Computed values

formula, space group, method, remark, result
YMgGa, "P-62m, #189", r2SCAN, -, −ΔE for reaction with Mg(s) 0.00 eV per Mg atom; relative mass increase Δm/m0 for the first Mg uptake step 0.0 %
Y2Zn2Te, "R-3m, #166", r2SCAN, -, −ΔE for reaction with Mg(s) 0.11 eV per Mg atom; relative mass increase Δm/m0 for the first Mg uptake step 5.2 %
NaPd4Cd8, I4/mmm, r2SCAN, -, −ΔE for reaction with Mg(s) 0.57 eV per Mg atom; relative mass increase Δm/m0 for the first Mg uptake step 2.2 %
W2CuAl5, "P4/mmm, #123", r2SCAN, the crystal is unstable, −ΔE for reaction with Mg(s) 0.92 eV per Mg atom
Zr4N3, "C2/m, #12", r2SCAN, -, −ΔE for reaction with Mg(s) 0.00 eV per Mg atom; relative mass increase Δm/m0 for the first Mg uptake step 0.0 %
ScGa, Cmcm, r2SCAN, -, −ΔE for reaction with Mg(s) 0.12 eV per Mg atom; relative mass increase Δm/m0 for the first Mg uptake step 10.6 %
Er2OsAl3, "P6_3/mmc, #194", r2SCAN, -, −ΔE for reaction with Mg(s) 0.00 eV per Mg atom; relative mass increase Δm/m0 for the first Mg uptake step 0.0 %